{"compound": "trigonal Mn2GeSiTe6", "space_group": "P31m", "method": "r²SCAN", "volume [Å³ per atom]": 30}
{"compound": "triclinic La2Hf5O13", "space_group": "P1", "method": "HSE", "theoretical least direct gap [eV]": 5.59}
{"compound": "monoclinic GdMg5Ag4", "space_group": "C2/m", "method": "r²SCAN", "volume [Å³ per atom]": 20}
{"compound": "orthorhombic Sc2TiCrC4", "space_group": "Immm", "method": "GGA-PBE", "volume [Å³ per atom]": 11}
{"compound": "tetragonal Ba2Cd", "space_group": "P4/mmm", "method": "r2SCAN+rVV10", "magnetic moment [μB per atom]": 0.0}
{"compound": "hexagonal Ti5Ga4", "space_group": "P6_3/mcm", "method": "r²SCAN", "remark": "the magnetic order is undecided", "largest atomic moment [μB]": 0.65, "magnetisation [T]": 0.20, "size of the spin polarisation at Fermi level [%]": 0.0, "lead of parallel spins over the best other order [meV per magnetic atom]": 0.0}
{"compound": "rhombohedral Mn2CrRuO6", "space_group": "R3", "method": "r2SCAN+U", "largest atomic moment [μB]": 3.96, "magnetisation [T]": 0.44, "lead of parallel spins over the best other order [meV per magnetic atom]": -1}
{"compound": "orthorhombic Ce3Ga2B12", "space_group": "Cmmm", "method": "r²SCAN", "density [g/cm³]": 5.57, "energy above competing phases [meV/atom]": 16, "cohesive energy [eV/atom]": 6.00, "states at Fermi level [per eV per atom]": 0.34}